When Hg2Ru2O7 pyrochlore is calculated with r2SCAN meta-GGA, the heat of formation is -0.86 eV per atom.
When ScNbRh6 [Fm-3m] is calculated with r2SCAN meta-GGA, the heat of formation is -0.62 eV per atom.